Calculations on PbGe (P6_3/mmc) (under 4.5 GPa pressure) with PBE yield a unit-cell edge length a of 3.874 Å, a ρ of 9.322 g/cc, an average nearest-neighbour interatomic distance of 2.946 Å and a smallest separation between any lead atom and another atom of 2.946 Å.
With r2SCAN, we obtain for HgMgSeTe (Pmm2) (lattice fixed to that of CdHgSeTe) a calculated min. direct gap of 0.634 eV.
Calculations on Ag (under uniaxial strain of +2.4% in the [110] direction) with PBEsol (remark: doubtful: the differences between the cells may be largely numerical noise or rounding) yield a near-Fermi-level density of states (DOS, window half-width ≈ 0.2 eV) of 0.280 states/eV per atom and a Fermi-surface average of vF of 13.82 10⁵ m/s.
With PET-MAD-S 1.6 (machine-learned potential), we obtain for rocksalt ZrC (Fm-3m) (under biaxial strain of +2.4% in the (110) plane) a strain energy per atom of 21.27 meV per atom and a direction-averaged in-plane stress σip (positive for tension) of 10.61 GPa.
With r2SCAN, we obtain for Heusler GaCo2Mn (Fm-3m) a near-Fermi-level density of states (DOS, window half-width ≈ 0.2 eV) of 0.647 states/eV per atom, a Fermi-surface average of vF of 2.353 10⁵ m/s, a spin polarisation near the Fermi level of 19.84 %, a Hill shear modulus of 99.75 GPa, a VRH-averaged elastic modulus E of 254.0 GPa and an elastic tensor component C11 of 255.4 GPa.
Calculations on PdFe2Ru (P4/mmm) with PBEsol (remark: doubtful) yield a unit-cell edge length a of 3.010 Å, a c of 5.713 Å, a ρ of 10.24 g/cc, an average nearest-neighbour interatomic distance of 2.550 Å, a minimum distance from Pd to its nearest neighbors of 2.590 Å and a largest Pd–ligand distance in the first coordination shell of 3.010 Å.
Calculations on ReMgSr2Se6 (Fm-3m) with MACE-MPA-0 (machine-learned potential) yield a lowest Γ-point phonon frequency excluding acoustic modes (imaginary reported as negative) of -71.22 cm-1.
With PBEsol, we obtain for Ga2InPAs2 (Imm2) a longitudinal sound velocity vl (polycrystalline) of 4.853 km/s, a vt (polycrystal) of 2.761 km/s and a Debye temperature from elastic wave velocities of 319.1 K.
Calculations on In9MgLa2 (P-3m1) with r²SCAN+rVV10 yield a calculated electronic band gap of 0.0 eV.
With PBE+U, we obtain for CdGeCrO4 (Pnma) a largest local magnetic moment (spin contribution) of 3.740 μ_B.
With PET-OMat-S (machine-learned potential), we obtain for TiPt2Se4Te2 (C2/m) (remark: doubtful: it relaxed to a cell whose proportions differ from the given one's by over 8%) a lowest Γ-point phonon frequency excluding acoustic modes (imaginary reported as negative) of -105.0 cm-1.
Calculations on Ti4WC5 (R-3m) (under uniaxial strain of +3.6% in the [0001] direction) with PBE yield an average transverse strain of -0.732 %.
With r2SCAN, we obtain for B2 MgAg (Pm-3m) a ρ of 6.119 g/cc, an average nearest-neighbour interatomic distance of 2.856 Å, a unit-cell edge length a of 3.298 Å and an average Ag-site bond length (8 nearest neighbors) of 2.856 Å. Measurements on MgAg (Pm-3m) find a density of 6.111 g/cm³ (beta', single crystal, 77 K) and a = 3.31 Å (β, cP2).
With MACE-MPA-0 (machine-learned potential), we obtain for Sb2AlP3 (P-6m2) a formation energy per atom of 0.1 eV/atom.
Calculations on ordered Zr0.5Ti0.5O2 (P-4m2) with LAK (remark: doubtful: it includes the strain energy of another functional's geometry) yield a formation energy per atom of -3.5 eV/atom. Measurements on ZrTiO4 (Pbcn) find a formation enthalpy of -2024.1 kJ/mol (298 K).
With PBEsol+U, we obtain for CdZn2SSe2 (P3m1) a calculated min. direct gap of 1.222 eV.
With PBEsol, we obtain for TaCuO3 (R-3c) an electron band mass of 0.57 m_e.
With PBE, we obtain for ZnFeSSe (Cm) (lattice fixed to that of MnZnSSe) a largest local magnetic moment (spin contribution) of 3.107 μ_B.
Calculations on VHfS4 (P-4m2) with PBEsol yield a volume of 18 Å^3/atom.
Calculations on HfMgSi2O7 (C2) (under uniaxial strain of -1.5% in the [010] direction) with PBE (remark: doubtful) yield a harmonic mean of the directional hole effective masses of 2.470 m_e.
With PBEsol, we obtain for Hf4CN2 (Cccm) a volume of 13 Å^3/atom.
Calculations on ScBN2 (P-3m1) with rVV10 yield a volume of 10 Å^3/atom.
Calculations on TaFePb2O6 (P4/mmm) with MACE-MPA-0 (machine-learned potential) (remark: not the ground state; without LO-TO splitting) yield a highest optical phonon frequency at Γ of 671 cm-1.
With LDA, we obtain for RuTiO3 (R3c) a calculated electronic band gap of 0.4 eV.